Computed values

lanthanum lutetium oxide [P3m1] by PBEsol → hole conductivity effective mass (directional harmonic mean) 1.148 mₑ
Ga2STe2 [C2/m] by LDA → hole conductivity effective mass (directional harmonic mean) 0.388 mₑ